We ran r²SCAN on the (11-24) face of CaBeSi in P6_3/mmc and found that its E_surf is 1.18 J/m^2.
When the (30-1) face of ordered Sn0.5Ge0.5S in P2_1/m is calculated with r2SCAN+rVV10, the E_surf is 0.34 J/m^2.